Simulation summary

α-quartz SiO2(0001) (9.7 geminal Si–OH per nm²) modified with HCl at 4.2 nm⁻², recoil ejection of H2O from the surface, 1.44 nm² cell, 0 K, one simulation of a 7.016 eV kick along the outward normal to the whole H2O unit, which is anchored by 1 O-Si bond and whose O sits 3.30 Å below the top atom / r2SCAN molecular dynamics (remark: may be off, as the trajectory didn't conserve energy well) / mag. moment on the H2O (atomic spheres, 197.91 fs) 0.00 Bohr magnetons / mag. moment on the H2O (atomic spheres, 220.92 fs) 0.00 Bohr magnetons / mag. moment on the H2O (atomic spheres, 241.45 fs) 0.00 Bohr magnetons